orthorhombic TiOF (Pmmn, No. 59) by r2SCAN (remark: the magnetic order is undecided) → magnetization M 0.0 μ_B/atom
rhombohedral AgMo6Se8 (R-3, No. 148) by r2SCAN → magnetization M 0.0 μ_B/atom